Simulation summary

Ga1 Mn2 N1 Ni1 [P4/mmm] was studied in PBEsol, where its orbital moment of the most magnetic element equals 0.005 μB, its Poisson's ratio (Hill average) equals 0.313, its longitudinal speed of sound in a polycrystal equals 6.586 km/s, its transverse speed of sound in a polycrystal equals 3.433 km/s and its elastic Debye temperature equals 521.7 K.

Within r2SCAN, Co1 Ta1 [Pm-3m] (-2% biaxial strain in the (001) plane) (remark: not the ground state; doubtful) is found to have an orbital moment of the most magnetic element of 0.093 μB, an energy relative to the unstrained cell of 12.20 meV/atom and a mean in-plane stress, positive in tension of -7.004 GPa.

Within WC, L12 PtNi3 [Pm-3m] (+2% biaxial strain in the (111) plane) is found to have an orbital moment of the most magnetic element of 0.023 μB.

Fe1 Ga1 Ni2 [P4/mmm] was studied in r2SCAN (remark: doubtful), where its orbital moment of the most magnetic element equals 0.045 μB.

Within r2SCAN, MnRhNiAl [Pmmm] is found to have an orbital moment of the most magnetic element of 0.009 μB, a Poisson's ratio (Hill average) of 0.292, a longitudinal speed of sound in a polycrystal of 6.129 km/s, a transverse speed of sound in a polycrystal of 3.322 km/s and an elastic Debye temperature of 470.3 K.

Ge1 Ir1 Mn1 Mo1 [F-43m] (+2% uniaxial strain along [001]) was studied in LDA, where its orbital moment of the most magnetic element equals 0.066 μB, its energy relative to the unstrained cell equals 3.250 meV/atom and its uniaxial stress, positive in tension equals 3.799 GPa.

Within PBEsol, Fe3Ni [Cmmm] is found to have an orbital moment of the most magnetic element of 0.046 μB.

Within PBEsol, Co2 Ni1 Pt1 [Pmmm] is found to have an orbital moment of the most magnetic element of 0.068 μB, a Poisson's ratio (Hill average) of 0.288, a longitudinal speed of sound in a polycrystal of 5.533 km/s, a transverse speed of sound in a polycrystal of 3.018 km/s and an elastic Debye temperature of 441.2 K.

Co1 Fe1 Mn1 Ni1 [I-4m2] (at 3 GPa) was studied in LDA, where its orbital moment of the most magnetic element equals 0.039 μB.

TiFe3Al2 [P4/mmm] was studied in PBEsol, where its orbital moment of the most magnetic element equals 0.032 μB, its Poisson's ratio (Hill average) equals 0.266, its longitudinal speed of sound in a polycrystal equals 7.303 km/s, its transverse speed of sound in a polycrystal equals 4.126 km/s and its elastic Debye temperature equals 599.7 K.

Ni2Cu [P-3m1] (+1.5% biaxial strain in the (0001) plane, other dimensions held) was studied in PBEsol, where its orbital moment of the most magnetic element equals 0.041 μB and its mean in-plane stress, positive in tension equals 6.840 GPa.

Within PBEsol, MoMnFeZn [F-43m] (-3% biaxial strain in the (001) plane) is found to have an orbital moment of the most magnetic element of 0.020 μB, an energy relative to the unstrained cell of 16.82 meV/atom and a mean in-plane stress, positive in tension of -6.872 GPa.

Within PBEsol, Al1 Fe1 Sn1 [I4mm] (+1.5% biaxial strain in the (001) plane) is found to have an orbital moment of the most magnetic element of 0.044 μB, an energy relative to the unstrained cell of 3.117 meV/atom and a mean in-plane stress, positive in tension of 2.221 GPa.

Within PBEsol, Co2FeSi [Fm-3m] (+1.5% uniaxial strain along [111]) is found to have an orbital moment of the most magnetic element of 0.069 μB, an energy relative to the unstrained cell of 2.492 meV/atom and a uniaxial stress, positive in tension of 5.031 GPa.

VFeCoGa [F-43m] (+1.6% uniaxial strain along [001]) was studied in PBEsol, where its orbital moment of the most magnetic element equals 0.003 μB, its energy relative to the unstrained cell equals 0.630 meV/atom and its uniaxial stress, positive in tension equals 1.087 GPa.

Al1 Fe1 Rh2 [P4/mmm] was studied in WC, where its orbital moment of the most magnetic element equals 0.059 μB.

Within PBEsol, Ca1 Cr1 Rh2 [P4/mmm] (at 12 GPa) is found to have an orbital moment of the most magnetic element of 0.025 μB.

Within PBEsol, Co1 Pd1 Pt1 Ru1 [Pmmm] (on the lattice of FeCoPtPd) is found to have an orbital moment of the most magnetic element of 0.036 μB.

FePt4Zn [P4/mmm] was studied in LDA, where its orbital moment of the most magnetic element equals 0.043 μB, its Poisson's ratio (Hill average) equals 0.339, its longitudinal speed of sound in a polycrystal equals 4.595 km/s, its transverse speed of sound in a polycrystal equals 2.268 km/s and its elastic Debye temperature equals 316.2 K.

Ga1 Mn2 Ta1 [P4/mmm] (+3.6% biaxial strain in the (001) plane) was studied in LDA, where its orbital moment of the most magnetic element equals 0.056 μB, its energy relative to the unstrained cell equals 31.85 meV/atom and its mean in-plane stress, positive in tension equals 11.18 GPa.

Within BEEF-vdW, Al1 Co1 Mo1 Ru1 [Pmmm] (on the lattice of TaRuCoAl) is found to have an orbital moment of the most magnetic element of 0.064 μB.

Within PBEsol, Mn1 Rb1 S2 [I-4m2] (on the lattice of RbMnSe2) is found to have an orbital moment of the most magnetic element of -0.001 μB.

Mn3SnGe2 [P6/mmm] was studied in LDA, where its orbital moment of the most magnetic element equals 0.029 μB, its Poisson's ratio (Hill average) equals 0.247, its longitudinal speed of sound in a polycrystal equals 5.888 km/s, its transverse speed of sound in a polycrystal equals 3.413 km/s and its elastic Debye temperature equals 458.7 K.

VMnFeGa [F-43m] (+1.2% uniaxial strain along [111]) was studied in PBEsol, where its orbital moment of the most magnetic element equals 0.025 μB, its energy relative to the unstrained cell equals 1.724 meV/atom and its uniaxial stress, positive in tension equals 4.049 GPa.

Co3 Hf2 Mn1 [R-3m] (-1.5% biaxial strain in the (0001) plane, other dimensions held) was studied in r2SCAN (remark: doubtful), where its orbital moment of the most magnetic element equals 0.005 μB, its energy relative to the unstrained cell equals 8.284 meV/atom and its mean in-plane stress, positive in tension equals -6.531 GPa.

Within r2SCAN, Ir1 Mn1 Mo1 Ta1 [P-43m] (remark: doubtful) is found to have an orbital moment of the most magnetic element of 0.056 μB, an energy relative to the F-43m order of 25.68 meV/atom, a Poisson's ratio (Hill average) of 0.311, a longitudinal speed of sound in a polycrystal of 4.883 km/s, a transverse speed of sound in a polycrystal of 2.556 km/s and an elastic Debye temperature of 342.8 K.

As2 Co5 Y2 [P4/mmm] was studied in PBEsol, where its orbital moment of the most magnetic element equals 0.014 μB, its Poisson's ratio (Hill average) equals 0.292, its longitudinal speed of sound in a polycrystal equals 5.368 km/s, its transverse speed of sound in a polycrystal equals 2.909 km/s and its elastic Debye temperature equals 396.0 K.

Within LDA, B1 Fe1 [Cmcm] (+1.5% uniaxial strain along [010], other dimensions held) is found to have an orbital moment of the most magnetic element of 0.042 μB.

Within PBEsol, L10 FePt [P4/mmm] is found to have an orbital moment of the most magnetic element of 0.062 μB.

Co2 Ge1 Mn1 [Fm-3m] (-3% biaxial strain in the (001) plane) was studied in LDA, where its orbital moment of the most magnetic element equals 0.019 μB and its mean in-plane stress, positive in tension equals -5.807 GPa.

Within PBEsol, Cr1 Ge1 Mn1 V1 [F-43m] (-3.6% uniaxial strain along [110], other dimensions held) (remark: doubtful) is found to have an orbital moment of the most magnetic element of 0.012 μB, an energy relative to the unstrained cell of 19.89 meV/atom and a uniaxial stress, positive in tension of -14.84 GPa.

CoAg [P4/nmm] (on the lattice of CoPt) was studied in LDA, where its orbital moment of the most magnetic element equals 0.060 μB.